When a Hf interstitial in monoclinic hafnium oxide (q = +1, S = 1/2, approximately C1 symmetry) is calculated with r2SCAN on HSE06 geometries, the total hafnium spin population is 0.71 electrons and the total oxygen spin population is 0.29 electrons.